Calculations on a scandium-for-hafnium substitution in t-hafnia with r2SCAN with HSE06 band edges (remark: less sure for a partly filled d or f shell; the host's gap may be too narrow; this method missed its lab check) yield an ε(-/+) − Ev of 1.31 eV and an Ec − ε(-/+) of 5.06 eV. Calculations on the reaction cyclo[C(CHCH)CCCHCH]* → cyclo[C(CH)CCCHCH]* + CH* on Si-terminated NiSi2(111) with optB88-vdW//rev-vdW-DF2 (remark: not checked against measurements) yield a reaction energy with each species adsorbed separately of 1.38 eV. With LC-ωPBE-D3(BJ)/SMD//B3LYP-D4, we obtain for the aqueous oxidation of the Si-Ge bond of SiH2(GeH3)-GeH3 (a cluster model of SiGe) by H2O2 with F⁻ (3 further explicit waters, etchant at 1 mol/L, its parts already together, multistep oxidation) (remark: this method missed its lab check) a ΔG(separated reactants → reactant complex) at 25 °C of 20.5 kJ/mol, a free energy of TS1 (Si–O formation with H transfer) relative to the isolated reactants at 25 °C of 75.8 kJ/mol, a free energy of the adduct intermediate relative to the isolated reactants at 25 °C of 76.6 kJ/mol, a ΔG‡ of TS2 measured from the separated reactants at 25 °C (Ge–O formation with Si–Ge and O–O scission and H transfer) of 129.2 kJ/mol and a free energy of the product complex with respect to the isolated reactants at 25 °C of -399.0 kJ/mol. Calculations on a zirconium vacancy in monoclinic zirconium dioxide (net spin 0 μB at charge -2 and 1 μB at charge -3, in a metastable form at charge -3) with r2SCAN (remark: one charge is never the lowest (negative U); one vibration describes it poorly; such values missed their lab check) yield an effective phonon energy ħΩ in charge state -2, along the -2/-3 configuration coordinate of 72 meV and an effective phonon energy ħΩ in charge state -3, along the -2/-3 configuration coordinate of 33 meV. With transition-state theory on ωB97M-V//r2SCAN+rVV10, we obtain for tetrakis(dimethylamido)hafnium adsorbed on a full inhibitor layer of acetylacetone (enol) (bound by Hacac + OH* → C5H7O2* + H2O; 3.6 per nm²), less one molecule per cell, on amorphous Al2O3 surface bearing 7.2 OH groups per nm² (1.11 nm² cell) (remark: not checked against measurements; one patch of a glass that a learned potential made; the slab has a lower form; with estimated vibrations) an Ea(molecular desorption, 250 °C) in the Arrhenius rate law of 0.85 eV, a 150 °C rate constant for desorption as the intact molecule, as log10(k/s⁻¹) of 8.9, a 250 °C rate constant for desorption as the intact molecule, as log10(k/s⁻¹) of 10.9 and a 350 °C rate constant for desorption as the intact molecule, as log10(k/s⁻¹) of 12.2. Calculations on the reaction MoO2Br2(g) + 10 SiH3Cl(g) → MoSi2(s) + SiBr2(g) + 5 SiCl2(g) + 2 SiO(g) + 15 H2(g) with ωB97M-V with measured sublimation enthalpies and rev-vdW-DF2's formation energy of the solid (remark: this method missed its lab check) yield an enthalpy of reaction at 298 K of 6.52 eV. With ωB97M(2)//PBE0-D3(BJ), we obtain for the gas-phase reaction SiH2Cl2 + HF → SiHFCl2 + H2 a ΔH_rxn at 298 K of -129.9 kJ/mol. With HSE06, we obtain for H interstitial in amorphous In-Ga-Zn-O (In:Ga:Zn = 3:1:1) (remark: a learned potential made the glass; probably too shallow; leaves out levels buried in the valence band) a standard deviation among sites of the filled Kohn-Sham level of hydrogen, charge state -1 of 0.18 eV. Calculations on polar orthorhombic Pca2₁ Hf0.5Zr0.5O2 with an O vacancy at the 180° domain wall on (010) (with the tetragonal pattern reversed and the polar layers in register, which is locally Pbca, cations ordered in planes that alternate along c, at +1% biaxial strain across the polar axis, charge 0, defect at (0.25, 0.75, 0.25) of the non-polar parent's cell, 3-fold O site, one defect per 53 Å² of wall) with LDA on r2SCAN+rVV10 geometries (remark: not checked against measurements) yield a domain-wall binding energy of the defect (positive = bound) of 0.020 eV and an abs(ΔE) between the two domains of 0.001 eV. With PBE0-D3(BJ)//ωB97X-D3(BJ), we obtain for the gas-phase dissociative electron attachment e⁻ + GeCl3(OSiMe3) → GeCl2(OSiMe3) + Cl⁻ (remark: not checked against measurements) a thermochemical onset at 0 K of 0.32 eV. Calculations on monoclinic Co2Al9 [P21/c, No. 14] (r2SCAN structure, axes a < b < c) with r2SCAN + Boltzmann transport with a constant relaxation time (remark: this method missed its lab check on Hall coefficients for a constant mean free path; so anisotropic that a polycrystal's value can lie far from the mean) yield an ordinary RH at 295 K (low-field limit, directional average, negative if electron-like) of 1.70 ×10⁻¹⁰ m³/C. With optB88-vdW//r2SCAN+rVV10, we obtain for the reaction CF3COOH → C2HO2F3(CH3)* (in which the surface's Si-C bond parts, with what it took from the surface in brackets) on methylated a-SiO2 slab modeling SiOCH, bearing 2.8 Si-CH3 groups and 1.4 OH groups per nm² (1.45 nm² cell) (remark: r2SCAN+rVV10 missed its lab check on barriers; one patch of a glass that a learned potential made; the slab may have a lower form) an ETS − EIS, with the adsorbed state as initial state (IS) of 2.78 eV and an ETS relative to the separated reactants of 1.90 eV. With r2SCAN+rVV10, we obtain for the reaction Hf(NMe2)4 → Hf(NMe2)3* + NMe2* (dissociative adsorption) on monolayer h-BN (1.35 nm² cell) a ZPE correction to the pre-reaction adsorption energy of 0.01 eV. Calculations on Ru6/Cu(111) (lowest form found, unreacted with the surface) with RPBE (remark: the same calculation in r2SCAN+rVV10 missed its lab check; the program warned about an electronic state) yield an energy to remove one atom from the cluster as an isolated adatom of 2.33 eV. Calculations on the aqueous SiH(SiH3)(OH)-SiH3 + H3O⁺ reaction (acid hydrolysis of the Si–Si bond in a cluster model of silicon) (3 further explicit waters, etchant at 1 mol/L, associative path) with ωB97M-V/C-PCM//B3LYP-D4 (remark: this method missed its lab check; a structure keeps a stray imaginary mode; probably too high, as the hydronium must stay beside the bond) yield a free energy of the adduct intermediate relative to the isolated reactants at 25 °C of 42.7 kJ/mol. With r2SCAN, we obtain for an O atom (bonded to 3 In; 3.57 Å from the defect) at an O vacancy (charge 0; the missing O was bonded to 1 In and 2 Ga; nearest metals Ga at 1.5 Å, Ga at 1.5 Å, In at 2.3 Å, Ga at 2.7 Å and Ga at 3.5 Å) in amorphous indium gallium zinc oxide with an atomic ratio of In:Ga:Zn = 2:3:1 (remark: not checked against measurements; a learned potential made the glass; with the core hole its sign may differ) an initial-state oxygen 1s core-electron binding energy minus its mean value in the film without defects of -0.48 eV and a defect-induced initial-state shift in the O 1s binding energy of the same atom of -0.04 eV.